Computed values

Task: estimate the r2SCAN result for W substituting for Mo in Mo2Ru3Ni in P-6m2 (25% W) (remark: doubtful).
Answer: net spin magnetic moment per cell 1.668 μ_B and largest atomic spin magnetic moment 0.642 μ_B